ordered K₀.₈Li₀.₂AlTe₂ (I4̄) by HSEsol => magnetic moment 0.00 μB per atom